## H-covered Ge(110), reaction Ga(CH3)3(g) + H* → Ga(CH3)2* + CH4(g) (exchange with a surface group; the two bonds swap partners) at a surface Ge atom, 1.36 nm² cell
HSE06-D3(BJ)//r2SCAN+rVV10 results
remark: not checked against measurements
binding energy before reaction (negative if bound): -0.54 eV
overall reaction energy, from separated reactants to separated products: -1.20 eV
energy of the adsorbed products relative to the separated reactants, before desorption: -1.36 eV
E_des of the gaseous product: 0.16 eV

## Si(100)-(2×1), with one H on each dimer atom, etch step (*Si)2(*SiH)Si• + SF6(g) → (*Si)2(*SiH)SiF + SF5(g) (the dangling bond taking F from SF6), 1.18 nm² cell
HSE06-D3(BJ)//r2SCAN+rVV10 with a ωB97M-V cluster correction results
remark: not checked against measurements
binding energy of the reactant to the surface (negative if bound): -0.22 eV
energy of the separated products relative to the separated reactants: -1.41 eV
reaction energy before product desorption (relative to isolated reactants): -1.70 eV
desorption energy of the gas-phase product: 0.29 eV

## (101) face of α-cristobalite (SiO2) bearing 4.9 single silanols (≡Si–OH) per square nanometre, reaction O-Si(NMe2)3* + NH3 → O-Si(NH2)(NMe2)2* + HNMe2 (co-reactant's ligand exchange; following O-H* + Si(NMe2)4 → O-Si(NMe2)3* + HNMe2; the grafted Si is bonded to one O of the surface), cell area 1.63 nm²
HSE06-D3(BJ)//r2SCAN+rVV10 with a CCSD(T) cluster correction results
remark: not checked against measurements
initial-state adsorption energy ΔE_ads (negative if energetically favourable): -0.59 eV
energy of the separated products relative to the separated reactants: -0.01 eV
reaction energy ΔE_r before product desorption, referenced to the separated reactants: -0.54 eV
desorption energy E_des of the gaseous product: 0.53 eV

## β-Si3N4(0001) with 6.0 F and 6.0 NH per nm², ligand transfer F* + Ga(NMe2)3 → NMe2* + GaF(NMe2)2, which hands NMe2 to a top Si atom (originally bonded to 3 N and 1 F), 1.50 nm² cell
RPBE//r2SCAN+rVV10 results
remark: not checked against measurements
initial-state adsorption energy E_ads (negative values indicate binding): 0.49 eV
net reaction energy including product desorption, relative to the separated reactants: 0.61 eV
ΔE from separated reactants to adsorbed products, prior to desorption: 1.05 eV
desorption energy (E_des) of the gas-phase product: -0.44 eV